At the DFT-HSE06 level, an O atom (bonded to 3 Al at 1.75 to 1.89 Å; 6.0 Å into the amorphous Al2O3 from the interface) in a stack of As-terminated GaAs(001) capped with Al2O3 (remark: one small model of the interface) shows a ground-state intrinsic atomic orbital (IAO) charge on the oxygen atom of -0.89 e.